Task: estimate the r2SCAN+rVV10 result for the reaction In(CH3)2* → InCH3* + CH3* (decomposition of an adsorbed fragment; the group's CH3 moves to a surface Ge atom that is three or more bonds from its site, and its In atom bonds to a surface Ge atom that is two bonds from its site) at the two atoms of one dimer (Ge-In(CH3)2 and Ge-CH3) on otherwise bare Si(001)-2×1 with a single-atomic-layer Ge termination (2.36 nm² simulation cell).
Answer: d(C–Ge) at the TS (bond formed) 2.44 Å, d(In–Ge) at the TS (bond formed) 4.20 Å, d(In–C) at the TS (bond cleaved) 2.32 Å and lower limit of the transition-state imaginary frequency 143 cm^-1